When PbCd5Se6 (P3m1) (-1.2% isotropic strain within the (0001) plane) is calculated with PBE, the strain normal to the (0001) plane is 1.037 %.